First-principles data

[r2SCAN] ordered Mg₀.₅Hg₀.₅S in Cm, (010) facet, thickness t = 7.6 Å: ionisation energy = 6.18 eV
[LDA] CdInBr₃ in Pnma, (010) facet, thickness t = 8.1 Å: ionisation energy = 6.24 eV
[HSE06] GaMgAs in C2, (001) facet, thickness t = 22.5 Å: ionisation energy = 3.58 eV
[HLE16] PdNaO₆I in P312, (11-20) facet, thickness t = 10.3 Å: ionisation energy = 8.36 eV
[PBEsol] ZnBeS₂ in I-42d, (110) facet, thickness t = 5.4 Å: ionisation energy = 6.35 eV
[PBEsol+D3] cubic BaF2 in Fm-3m, (110) surface, 8.7 Å film (remark: doubtful: the pseudopotential, basis or grid may have caused an error): ionisation energy = 6.13 eV
[PBEsol] LiCsSeO₄ in F-43m, (110) facet, thickness t = 5.8 Å: ionisation energy = 5.77 eV
[PBEsol] PtRbCsC₂ in P3m1, (11-20) facet, thickness t = 11.0 Å: ionisation energy = 2.09 eV